Calculated properties

According to RPBE + defect scattering theory, the (Va_Sc–F_i) defect complex in Al3Sc (space group Pm-3m) (remark: not checked against measurements) has a residual resistivity increase per at.% of defects, dilute limit of 21.6 μΩ cm per at.%. At the HSE06 (partly with r2SCAN force constants) + T-matrix and Boltzmann transport level, the O_i defect in InN (charge state +1, 1 unpaired electron, free-carrier scattering neglected, defect concentration 1 × 10²⁰ cm⁻³) (remark: the same calculation in r2SCAN missed its lab check on dopants that give free carriers; the defect's scattering is probably a little low; leaves out scattering by the defect's spin or reorientation; from a small supercell, whose images affect the defect strongly; rough, as an atom is too loosely held to be harmonic) shows an average inverse relaxation time for phonon-defect scattering at 0.5 THz (force-constant change ΔK only) of 0.013 ns⁻¹, an average inverse relaxation time for phonon-defect scattering at 1 THz (force-constant change ΔK only) of 0.29 ns⁻¹, an average inverse relaxation time for phonon-defect scattering at 1.5 THz (force-constant change ΔK only) of 2.7 ns⁻¹, an average inverse relaxation time for phonon-defect scattering at 2 THz (force-constant change ΔK only) of 24 ns⁻¹, an average inverse relaxation time for phonon-defect scattering at 3 THz (force-constant change ΔK only) of 56 ns⁻¹ and an average inverse relaxation time for phonon-defect scattering at 4 THz (force-constant change ΔK only) of 37 ns⁻¹.